Computed values

reaction Ru(C2H5)Cp(CO)2* → RuCp(CO)2* + C2H5* on Ru(0001) precovered with 10.1 H per nm², lateral cell area: 1.59 nm² by optB88-vdW//rev-vdW-DF2 (remark: the same calculation in rev-vdW-DF2 missed its lab check on clean surfaces' barriers; the search may have missed a lower arrangement of the layer) -> activation barrier from the adsorbed reactant 0.59 eV, energy of the transition state relative to the gas-phase reactant -1.79 eV, energy of the transition state less that on the clean surface, both relative to the gas 0.36 eV
reaction Ni(EtCp)* → Ni(cyclo[C(CHCH3)CHCHCHCH])* + H* on Ni(111) by RPBE//rev-vdW-DF2 -> activation barrier from the adsorbed reactant 1.08 eV
IrCl(CO)(ads) → IrCl(ads) + CO(ads) on Ir(111) by optB88-vdW//rev-vdW-DF2 (remark: the same calculation in rev-vdW-DF2 missed its lab check) -> activation barrier from the adsorbed reactant 0.37 eV
Si2Cl6(ads) → SiCl2SiCl3(ads) + Cl(ads) on Si-terminated C54-phase TiSi2(111) by RPBE//rev-vdW-DF2 (remark: the reactant is unbound in this method, so this means little) -> activation barrier from the adsorbed reactant 0.89 eV
MoOCl4* → MoCl4* + O* on Mo(110) precovered with 10.7 Si/nm², lateral cell area: 1.12 nm² by RPBE//rev-vdW-DF2 (remark: the surface itself rearranges; an adsorbed state may be short-lived; it may split as it lands; a ligand has nearly left the adsorbed molecule) -> activation barrier from the adsorbed reactant 0.59 eV
dissociation of adsorbed CHC into adsorbed C2 and H on the N/Ti-terminated TiN(100) surface by RPBE//rev-vdW-DF2 -> activation barrier from the adsorbed reactant 2.36 eV
reaction Al(iPr-amd)* → Al* + iPr-amd* on Al/Ni-terminated NiAl(110), iPr-amd: N,N'-diisopropylacetamidinate by RPBE//rev-vdW-DF2 -> activation barrier from the adsorbed reactant 3.01 eV
the reaction C6H6* → cyclo[CCHCHCHCHCH]* + H* on Cu(111) by rev-vdW-DF2 (remark: this method missed its lab check) -> activation barrier from the adsorbed reactant 1.58 eV, energy of the transition state relative to the gas-phase reactant 1.01 eV
CH2C(CH)CH2* → CH2C(C)CH2* + H* on the Mo/N-terminated β-Mo2N(001) surface by RPBE//rev-vdW-DF2 (remark: the program warned about an electronic state) -> activation barrier from the adsorbed reactant 0.21 eV
the reaction CH2CHCH2* → CH2CHCH* + H* on Rh(211) by rev-vdW-DF2 (remark: this method missed its lab check) -> activation barrier from the adsorbed reactant 0.68 eV
I atom transfer from adsorbed SiFI2 to the Si-terminated CoSi2(111) surface, leaving SiFI* by rev-vdW-DF2 (remark: this method missed its lab check) -> activation barrier from the adsorbed reactant 0.02 eV
dissociation of adsorbed CH3C(CH3)NCCH into adsorbed CH3C(CH2)NCCH and H on the Co/Si-terminated CoSi(100) surface by RPBE//rev-vdW-DF2 -> activation barrier from the adsorbed reactant 0.88 eV, energy of the transition state relative to the gas-phase reactant -0.50 eV